First-principles data

Task: estimate the ωB97M-V//r²SCAN+rVV10 result for bis(cyclopentadienyl)ruthenium adsorbed on hydrogen-terminated 4H-SiC(0001) surface with one H bonded to each topmost Si (0.98 nm² supercell) (remark: not checked against measurements; on the hexagonally stacked one of this polytype's two terraces).
Answer: ΔE_ads for the molecularly adsorbed state (negative = stable) -0.51 eV

Q: What does rev-vdW-DF2 on r²SCAN+rVV10 geometries give for one CH4 molecule in Si₄₀C₄₄H₆₀ model of a-SiC:H at 42 at% H (at the critical doorway of a single cell, a ring made of 9 Si and 9 C, centred 1.53 Å from the nearest atom in the unperturbed glass structure, closest approach (H–H) of 1.67 Å) (remark: not checked against measurements; the glass is a bond-switching model)?
A: The permeation activation energy EP (maximum along the most favorable pathway through the glass, measured from the free gas) is 2.54 eV and the diffusion energy barrier ΔE_diff (top of the easiest pathway through the glass, with the lowest-energy site as zero) is 2.93 eV.

Task: estimate the r²SCAN-D4//ωB97X-D3(BJ) result for gaseous RuCl⁻ (quintet, anion of: ruthenium monochloride) (remark: the triplet is spin-contaminated, so the true gap may differ much).
Answer: spin-state splitting E_triplet − E_quintet (no ZPE) 0.39 eV

Q: What does LAK on r²SCAN geometries give for In₂O₃ (cubic, Ia-3) with a substitutional Ga content of 9.5×10²⁰/cm³ (3.12% of In lattice sites) (ordered neutral dopants, site CN = 6 (O neighbors), undoped-host lattice (r2SCAN), site sym. -3, w/o SOC) (remark: not checked against measurements; another form is close in energy, and other methods may prefer it)?
A: The number of free charge carriers in the host bands per impurity atom is 0.00.

Task: estimate the r²SCAN+rVV10 result for an inhibitor layer of (dimethylamino)trimethylsilane (bound by SiMe3(NMe2) → SiC5H14N* + ½ H2) on clean molybdenum (110) surface (inhibitor coverage 0.7 nm⁻² (molecules), 1.54 nm² cell).
Answer: Φ 3.80 eV

Q: What does r²SCAN with semicore states give for an In atom (bonded to 5 O at 2.01 to 2.35 Å) in amorphous InZnO_x (In/Zn = 1/1) (defect-free, melt-quenched sample 2) (remark: such values missed their lab check, which had only other elements; a learned potential made the glass; the sign means little, as η is near 1)?
A: The C_Q(¹¹⁵In) is 234 MHz.

Q: What does rev-vdW-DF2 give for Mo((CH3)3CN)2(NH3) adsorbed on Mo/N-terminated β-Mo2N(001) (remark: the program warned about an electronic state)?
A: The net adsorbate charge (Bader partitioning of the electron density) is -0.62 e, the work function change upon adsorption at one adsorbate per 1.62 nm² is -0.97 eV and the highest-frequency harmonic mode of the adsorbate is 3437 1/cm.

Q: What does ωB97M-V//ωB97X-D3(BJ) give for the gas-phase dissociation InCl(OiPr)⁻ → In(OiPr)⁻ + Cl (remark: not checked against measurements)?
A: The energy of dissociation at 0 K is 4.88 eV.

Task: estimate the ωB97X-D3(BJ) result for gaseous SiCl(OMe)⁻ (doublet, anion of: chloro(methoxo)silicon).
Answer: zero-point energy correction 1.166 eV, minimum harmonic frequency ω_min 89 1/cm and highest harmonic frequency 3064 1/cm

Q: What does r²SCAN+rVV10 give for the reaction O-[C3H9Si]* + SiH2(NEt2)2 → O-SiH2(NEt2)* + [C3H9Si]NEt2 (SiH2(NEt2)2 = bis(diethylamino)silane) at a full inhibitor layer of (dimethylamino)trimethylsilane (bound by SiMe3(NMe2) + H* → SiC3H9* + C2H7N; 2.8 per nm²), less one molecule per cell, on amorphous SiO2 with 4.1 OH per nm² (1.45 nm² cell) (remark: not checked against measurements; from a constrained structure, not a true saddle; one patch of a glass that a learned potential made; the slab has a lower form)?
A: The ΔETS (vs. separated reactants) is 1.39 eV and the activation barrier from the adsorbed state is 2.11 eV.

Q: What does optB88-vdW//rev-vdW-DF2 give for dissociation of adsorbed cyclo[C(CHCH₂)CHCHCHCHCH] into cyclo[C(CHCH)CHCHCHCHCH]* and H* on Ru(0001) (remark: not checked against measurements)?
A: The reaction energy with each species adsorbed separately is -0.16 eV.

Q: What does PBEsol ΔSCF on r²SCAN+rVV10 geometries give for a surface O atom (bonded to 3 Al; accepting an H bond from O; 2.9 Å below the adsorbate-free surface's top heavy atom) beside intact adsorbed SiHCl3 on am-Al₂O₃ with a surface OH concentration of 7.2 per nm² (surface coverage 0.90 nm⁻²) (remark: its lab check passed, but had no case like this; one small patch, and a learned potential made the glass; the surface is metastable, as it has a lower form; at best metastable, as a reacted form is lower; a bond of the surface opens)?
A: The binding energy Eb of the oxygen 1s level with respect to the vacuum level of the surface without adsorbates (calibrated to one measured line) is 536.10 eV and the EB(O 1s) − EB(substrate O 1s) is 0.06 eV.

Q: What does PBE0-D3(BJ)//ωB97X-D3(BJ) give for the SiCl + NH₂ dissociation channel of the isolated SiCl(NH₂) molecule (remark: not checked against measurements)?
A: The D_0 is 4.38 eV.

Q: What does optB88-vdW//rev-vdW-DF2 give for Hf(N(CH3)2) adsorbed on Si-terminated HfSi(210) (axes b < c < a) (remark: the same calculation in rev-vdW-DF2 missed its lab check)?
A: The formation energy w.r.t. Hf(s) + CH₄(g) + NH₃(g) + H₂(g) is 1.35 eV.

Q: What does rev-vdW-DF2//r²SCAN+rVV10 give for the reaction I(g) → I(surface) on initially bare Cu(110), after adsorbing 1.4 I per nm² (0.72 nm² cell) (remark: r2SCAN+rVV10 missed its lab check)?
A: The average reaction energy from zero to this coverage is -3.03 eV.

Task: estimate the scalar-relativistic CCSD(T) result for an isolated pair of neutral Ca and Sr atoms (lowest electronic state found, relative to the separate atoms) (remark: not checked against measurements).
Answer: V(r = 0.4 Å) 2642.2 eV, V(r = 0.45 Å) 1870.3 eV, V(r = 0.5 Å) 1367.2 eV, V(r = 0.6 Å) 797.7 eV, V(r = 0.7 Å) 503.0 eV and V(r = 0.8 Å) 327.0 eV